{"formula": "CuCr5Se8", "sg": "I-4m2", "case": "Co substituting for Cr (4-fold site), 1 in 10", "xc": "r²SCAN", "substitution energy [eV]": 0.68}
{"formula": "SrO6Br2", "sg": "#9", "case": "N_O (site 6 of 6), 1 in 24", "xc": "HSE06", "remark": "doubtful: it includes the strain energy of another functional's geometry", "substitution energy [eV]": 4.59}
{"formula": "NaH2S2O4", "sg": "#5", "case": "Se_S (2-fold site), 1 in 8", "xc": "PET-OMat-S (machine-learned potential)", "substitution energy [eV]": 0.16}
{"formula": "SnCuSb", "sg": "#216", "case": "Ni_Cu, 1 in 8", "xc": "r²SCAN", "remark": "doubtful", "substitution energy [eV]": -0.48}
{"formula": "Ga4Al3As4Sb3", "sg": "P1", "case": "C substituting for As (site 3 of 4), 1 in 8", "xc": "PBEsol+D3", "remark": "doubtful: it includes the strain energy of another functional's geometry", "substitution energy [eV]": 2.37}
{"formula": "La2ZnN2", "sg": "I4/mmm", "case": "P substituting for N, 1 in 10", "xc": "PBEsol", "substitution energy [eV]": 0.82}
{"formula": "NiC4N6", "sg": "#136", "case": "Sb_Ni, 1 in 4", "xc": "PBEsol", "substitution energy [eV]": 1.10}
{"formula": "GaAl4As2Sb3", "sg": "I-4m2", "case": "Ge substituting for Ga, 1 in 5", "xc": "HSE06", "substitution energy [eV]": 1.69}